When GeSi4 in C2/m is calculated with PBEsol, the average volume per atom is 20.5 Å³/atom.
When ordered Cd0.8Hg0.2Se0.4Te0.6 in Imm2 is calculated with HSE06, the average volume per atom is 32.7 Å³/atom.
When K2LiSb in F-43m is calculated with r2SCAN, the harmonic mean of the directional hole effective masses is 0.467 mₑ.
We ran PBEsol on Cs2TiSe3 in Cmcm (remark: doubtful) and found that its static dielectric constant ε0 is 16.1.
When Ga3AlN3As in Pm (+1.2% isotropic strain within the (001) plane) is calculated with r2SCAN (remark: without LO-TO splitting), the ω_max(Γ) is 615 1/cm.
We ran HSE06 on GeHfO3 in P2_1/m and found that its calculated minimum direct band gap is 3.591 eV.
We ran PET-OMAD-S (machine-learned potential) on CaTlInBr4 in Cm and found that its formation enthalpy is -1.38 eV atom⁻¹.
When BaPtSb in P-6m2 is calculated with PBEsol, the mean density of states in a window of roughly ±0.2 eV centred on EF is 0.697 states/eV per atom, the average electron speed at the Fermi level is 4.308 10⁵ m/s, the ħω_p (directional average) is 4.210 eV, the ab-plane unscreened plasma frequency is 5.001 eV, the bare c-axis plasma frequency ωp,c is 1.776 eV and the orientation-averaged ρλ product is 17.09 10⁻¹⁶ Ω m².
When Mg3Hg2ZnS6 in P3m1 is calculated with PBEsol, the softest optical mode frequency at q = 0 (negative if unstable) is 21.41 1/cm.
When ordered In0.5Ga0.5S0.5Te0.5 in P-3m1 is calculated with r²SCAN+D3(BJ) (remark: doubtful: the gap is so narrow that the bands may be inverted), the harmonic mean of the directional hole effective masses is 0.226 mₑ.
When LiY2AuO2Te2 in P-4m2 (uniaxial [100] strain of +2.4%, laterally clamped) is calculated with OFR2, the energy difference ΔE with respect to the unstrained lattice is 4.524 meV/atom and the axial stress under uniaxial loading (tensile positive) is 3.268 GPa.
When ZrRuGa in Imma is calculated with PBEsol, the polycrystalline longitudinal sound velocity is 5.491 km/s, the isotropic aggregate VS is 2.748 km/s and the Debye characteristic temperature from elastic data is 363.2 K.
When InGa2BP4 in R3m (-0.5% isotropic strain within the (0001) plane) is calculated with r2SCAN, the perpendicular strain ε⊥ along the (0001) normal is 0.209 %.
We ran PET-OMat-S (machine-learned potential) on Fe6Al3VSi2 in Cmmm (+1.6% uniaxial strain parallel to [001]) (remark: without LO-TO splitting) and found that its ω_max(Γ) is 379 1/cm.
We ran r2SCAN on TiWGe in P4/nmm and found that its formation enthalpy is -0.01 eV atom⁻¹.
We ran r2SCAN on Ba3Mn2S6 in I4/mmm and found that its mean density of states in a window of roughly ±0.4 eV centred on EF is 0.326 states/eV per atom, its degree of spin polarisation around EF is 70.50 % and its maximum site-projected spin moment is 3.823 Bohr magnetons.
We ran PBEsol on YGaN2 in P-4m2 and found that its static dielectric constant ε0 is 13.4.
When KAuP2 in Cm is calculated with B3PW91, the calculated electronic band gap is 1.18 eV.
We ran Stillinger-Weber (force field) on Cd2Hg2SeS2Te in Pm (+2% uniaxial strain along [010], other dimensions held) and found that its energy difference ΔE with respect to the unstrained lattice is 2.836 meV/atom and its axial stress under uniaxial loading (tensile positive) is 1.628 GPa.
We ran PBEsol on CaCdGe in P4/nmm and found that its formation enthalpy is -0.49 eV atom⁻¹.
When MoCo2 in Immm is calculated with RPA@PBEsol (remark: doubtful: it includes the strain energy of another functional's geometry), the formation enthalpy is 0.13 eV atom⁻¹.
We ran r²SCAN+D3(BJ) on HfSn4S6Se4 in P3m1 (-0.75% isotropic strain within the (0001) plane) and found that its softest optical mode frequency at q = 0 (negative if unstable) is 12.80 1/cm.
When MgScAu2 in P6_3/mmc is calculated with r2SCAN, the density is 10.00 g/cc, the nearest-neighbor distance averaged over all atoms is 2.768 angstrom, the lattice constant a is 4.546 angstrom, the lattice parameter c is 8.593 angstrom and the shortest interatomic distance involving Au is 2.728 angstrom.
We ran r2SCAN on BaPbZnO2Br2 in Cm and found that its static dielectric constant ε0 is 16.2.
We ran r²SCAN+rVV10 on CaGeCl4 in C2/m and found that its softest optical mode frequency at q = 0 (negative if unstable) is -97.92 1/cm.
We ran r²SCAN+SOC on CaMgAu2In2 in P-3m1 (using the SrMgAu2In2 cell parameters) and found that its mean density of states in a window of roughly ±0.2 eV centred on EF is 0.355 states/eV per atom.
We ran r2SCAN on BaSrRh4Ge2As2 in Amm2 and found that its mean density of states in a window of roughly ±0.4 eV centred on EF is 0.424 states/eV per atom, its highest zone-center phonon frequency of the computed cell is 262.2 1/cm and its mixing enthalpy with respect to I4mm BaRh2GeAs and I4mm SrRh2GeAs is 10.60 meV/atom.
We ran PET-OMAD-S (machine-learned potential) on Ca2AgInSe4 in I-42m and found that its C44 is 2.14 GPa, its Voigt-Reuss-Hill Poisson ratio ν_VRH is 0.448, its polycrystalline longitudinal sound velocity is 3.319 km/s, its isotropic aggregate VS is 1.017 km/s and its Debye characteristic temperature from elastic data is 110.1 K.
When FrCs4HBr4 in I4/m is calculated with PBEsol, the bulk elastic modulus is 11 GPa.
When Pt7Ni2 in P-31m (under 2.5 GPa) is calculated with r²SCAN+rVV10, the average volume per atom is 14.2 Å³/atom.
We ran r2SCAN on Ta3Mn2 in R-3m (remark: without LO-TO splitting) and found that its ω_max(Γ) is 266 1/cm.
We ran r2SCAN on CsRb2At3 in P-3m1 (-0.5% biaxial strain in the (0001) plane) and found that its energy difference ΔE with respect to the unstrained lattice is 0.097 meV/atom and its mean in-plane normal stress in the tension-positive convention is -0.054 GPa.